DFT-PBEsol gives SnHf3O8 (Pm-3m) a volume of 10.7 Å³ per atom.